Calculated properties

r2SCAN meta-GGA run on Co3 Rh3 Ta1 W1 (space group P-4m2, #115) finished: net magnetic moment = 0.34 μB/atom
DFT (PBEsol) run on Co3 Ge2 S1 Se1 (space group R3m, #160), at the lattice parameters of Co3SeSn2S finished: net magnetic moment = 0.07 μB/atom
DFT (PBE) run on Fe5Co3 (space group Cmmm), -0.75% biaxial strain in the (001) plane finished: net magnetic moment = 2.24 μB/atom
DFT (PBEsol) run on As4 Ba1 Fe4 K1 (space group C2/m, #12), (100) biaxial strain, ε = +1.5% finished: net magnetic moment = 0.11 μB/atom